{"formula": "ZrZnIn", "sg": "Cmmm", "xc": "r2SCAN", "E_form [eV/atom]": -0.37}
{"formula": "Rb2PbCl4", "sg": "Pbam", "xc": "r2SCAN+rVV10", "Rb-site Vzz [×10²¹ V/m²]": -2.68, "Rb quadrupolar asymmetry parameter ηQ": 0.94, "Rb quadrupolar coupling constant CQ (absolute value) [MHz]": 8.65, "highest nuclear quadrupole resonance frequency of rubidium [MHz]": 4.92, "Pb-site Vzz [×10²¹ V/m²]": -14.5, "Pb quadrupolar asymmetry parameter ηQ": 0.82}
{"formula": "CrIr2Zn2", "sg": "I4/mmm", "xc": "r2SCAN", "DOS at EF with SOC [per eV per atom]": 0.31, "atomisation energy per atom including spin-orbit effects [eV/atom]": 4.07}
{"formula": "AuBiSb", "sg": "P2_13", "xc": "r2SCAN+rVV10", "average Bader charge of Au [e]": -0.69, "average Bader charge of Bi [e]": 0.44, "average Bader charge of Sb [e]": 0.26}